phonons alone in PBEsol, at 300 K, with spin-orbit coupling predicts that ScHfN2 in P4/mmm, tetragonal has an electron-phonon resistivity at 300 K (SOC included) of 9.20 μΩ·cm and an electron mean free path λ at 300 K (with SOC) of 11.9 nm.